First-principles data

CuIrS2 (P21/m), (010) surface, 12.5 Å film
functional: PBEsol
ionization energy: 5.24 eV

rhombohedral Al<sub>3</sub>AuZr<sub>2</sub> (R-3m), Al<sub>Au</sub>[0] defect, 48-atom simulation cell
functional: LDA (VWN)
average DOS within approximately ±0.4 eV of the Fermi level: 0.697 states/eV per atom